With transition-state theory on rev-vdW-DF2 on r2SCAN+rVV10 geometries, we obtain for one triplet O2 molecule in vitreous GeS₂ (remark: not checked against measurements; a learned potential made the glass; the search can miss sites where the gas takes an electron or reacts; uncertain by an order of magnitude or more; a real film may be far more permeable; in some cells one of the path's saddles is unconfirmed, so the barrier may be too low, or the top is approximate, as no saddle converged) a log10 of the permeability coefficient in mol/(m·s·Pa) at infinite dilution and 25 °C, median over 5 simulation cells of -21.5, a log10 of the permeability coefficient in mol/(m·s·Pa) at infinite dilution and 200 °C, median over 5 simulation cells of -19.0 and a log10 of the permeability coefficient in mol/(m·s·Pa) at infinite dilution and 400 °C, median over 5 simulation cells of -17.6.
Calculations on one H2 molecule in vitreous SnO₂ (at one cell's bottleneck, in a ring of 4 Sn and 4 O atoms, centred 1.6 Å from the nearest atom of the undisturbed glass, closest contact H to O 1.79 Å) with transition-state theory on r2SCAN+rVV10 (remark: not checked against measurements; a learned potential made the glass; for the intact gas, which may also react with the glass; uncertain by an order of magnitude or more; a real film may be far more permeable) yield a log₁₀[P/(mol m⁻¹ s⁻¹ Pa⁻¹)] (that cell, dilute gas, 25 °C) of -66.7, a log₁₀[P/(mol m⁻¹ s⁻¹ Pa⁻¹)] (that cell, dilute gas, 200 °C) of -47.0 and a log₁₀[P/(mol m⁻¹ s⁻¹ Pa⁻¹)] (that cell, dilute gas, 400 °C) of -37.0.
With transition-state theory on r2SCAN on r2SCAN+rVV10 geometries, we obtain for one N2 molecule in vitreous Hf₂Si₂O₅N₂ (remark: not checked against measurements; a learned potential made the glass; for the intact gas, which may also react with the glass; uncertain by an order of magnitude or more; a real film may be far more permeable; in some cells the barrier is only a lower bound for its path, or the gas is partly an ion, which semilocal DFT favours) a log10 of the permeability coefficient in mol/(m·s·Pa) at infinite dilution and 25 °C, median over 5 simulation cells of -67.4, a log10 of the permeability coefficient in mol/(m·s·Pa) at infinite dilution and 200 °C, median over 5 simulation cells of -48.4, a log10 of the permeability coefficient in mol/(m·s·Pa) at infinite dilution and 400 °C, median over 5 simulation cells of -38.6 and a log10 of the permeability coefficient in mol/(m·s·Pa) at infinite dilution and 900 °C, median over 5 simulation cells of -28.7.
Calculations on one Ar atom in vitreous MgSiO₃ with transition-state theory on rev-vdW-DF2 on r2SCAN+rVV10 geometries (remark: not checked against measurements; a learned potential made the glass; uncertain by an order of magnitude or more; a real film may be far more permeable; in some cells a lower path may be missing, or one of the path's saddles is unconfirmed, so the barrier may be too low) yield a log10 of the permeability coefficient in mol/(m·s·Pa) at infinite dilution and 25 °C, median over 5 simulation cells of -74.9, a log10 of the permeability coefficient in mol/(m·s·Pa) at infinite dilution and 200 °C, median over 5 simulation cells of -52.5, a log10 of the permeability coefficient in mol/(m·s·Pa) at infinite dilution and 400 °C, median over 5 simulation cells of -41.2 and a log10 of the permeability coefficient in mol/(m·s·Pa) at infinite dilution and 900 °C, median over 5 simulation cells of -29.7.
With transition-state theory on r2SCAN+rVV10, we obtain for one Kr atom in vitreous Nb₂O₅ (in the limiting constriction of one cell, whose centre lies 1.54 Å from the nearest atom of the undistorted network, shortest contact 2.62 Å for Kr···O) (remark: not checked against measurements; a learned potential made the glass; bonds of the glass change; the gas only turns or shifts at the saddle; uncertain by an order of magnitude or more; a real film may be far more permeable) a log₁₀[P/(mol m⁻¹ s⁻¹ Pa⁻¹)] (that cell, dilute gas, 25 °C) of -61.3, a log₁₀[P/(mol m⁻¹ s⁻¹ Pa⁻¹)] (that cell, dilute gas, 200 °C) of -44.0 and a log₁₀[P/(mol m⁻¹ s⁻¹ Pa⁻¹)] (that cell, dilute gas, 400 °C) of -35.2.